Na2H2Te [C2/c] was studied in PET-OMat-S (machine-learned potential) (remark: without LO-TO splitting), where its top optical phonon equals 4115 cm⁻¹.

Within MACE-MPA-0 (machine-learned potential), Ta4Fe3 [No. 191] (remark: without LO-TO splitting) is found to have a top optical phonon of 245 cm⁻¹.

Fe3CoPd4 [C2/m] was studied in MACE-MPA-0 (machine-learned potential) (remark: without LO-TO splitting), where its top optical phonon equals 207 cm⁻¹.

C34H42N6NiS4 [No. 2] (pressure: 0.5 GPa) was studied in rVV10 (remark: doubtful: the cell isn't fully relaxed; without LO-TO splitting), where its top optical phonon equals 3155 cm⁻¹.

Within PET-MAD-S 1.6 (machine-learned potential), PbMgF4 [No. 63] (remark: without LO-TO splitting) is found to have a top optical phonon of 601 cm⁻¹.

Within PET-OMat-S (machine-learned potential), Ni3Ag7 [No. 12] (remark: without LO-TO splitting) is found to have a top optical phonon of 194 cm⁻¹.

TaSiSe2 [No. 194] was studied in PBEsol (remark: without LO-TO splitting), where its top optical phonon equals 286 cm⁻¹.

Cu3Mg [Pm-3m] was studied in LDA (remark: without LO-TO splitting), where its top optical phonon equals 343 cm⁻¹.

Within MACE-MPA-0 (machine-learned potential), NaO2I [No. 15] (remark: without LO-TO splitting) is found to have a top optical phonon of 646 cm⁻¹.

Within PET-MAD-S 1.6 (machine-learned potential), AgCuCl6 [P312] (remark: without LO-TO splitting) is found to have a top optical phonon of 275 cm⁻¹.

Within PET-OMat-S (machine-learned potential), CdTiCl6 [No. 148] (remark: without LO-TO splitting) is found to have a top optical phonon of 324 cm⁻¹.

Within PBEsol, NaCuC2 [No. 123] (remark: without LO-TO splitting) is found to have a top optical phonon of 1969 cm⁻¹.

Within SevenNet-0 (machine-learned potential), ordered Ba0.5Sr0.5Ga2 [No. 10] (remark: without LO-TO splitting) is found to have a top optical phonon of 168 cm⁻¹.

Within r2SCAN+D3(BJ)-ATM, K3Tl2AuO2Te [No. 115] (remark: without LO-TO splitting) is found to have a top optical phonon of 573 cm⁻¹.

Within PBEsol, Ni2Ir4GaAl [No. 123] (remark: without LO-TO splitting) is found to have a top optical phonon of 344 cm⁻¹.

cubic TaC (biaxially strained by -1.6% in the (001) plane) was studied in r2SCAN (remark: without LO-TO splitting), where its top optical phonon equals 590 cm⁻¹.